Fe substituting for Tc in VTc (Pm-3m) (1 in 16) was studied in DFT (PBEsol), where its DOS within ~0.4 eV of E_F equals 0.626 states/eV per atom.

Within optB88-vdW, the (001) surface of HfGaAl (P4/nmm) (14.0 Å film) is found to have a DOS within ~0.2 eV of E_F of 0.583 states/eV per atom.

Within HISS, Rb2TlTb3S6 (C2/m) is found to have a calculated electronic band gap of 3.33 eV.

Within TASK, ordered Mg0.4Cd0.6Se0.2Te0.8 (R3m) is found to have a calculated lowest direct band-gap energy E_dir of 1.849 eV.

Within PET-MAD-S 1.6+D3(BJ) (machine-learned potential), chalcopyrite silver aluminium telluride is found to have a formation energy of -0.41 eV per atom.

A sheet of Sn2PtS6 was studied in hybrid DFT (HSE06), where its lattice constant a equals 3.617 Å, its b equals 18.70 Å and its thickness between the outermost atoms equals 2.950 Å.

Within DFT (r2SCAN), TiNbSe4 (C2/m) is found to have a calculated electronic band gap of 0.00 eV.

Within OFR2, a 2D form of IrSnS4 (C2/m) (4 ML) is found to have an electron work function of 6.12 eV.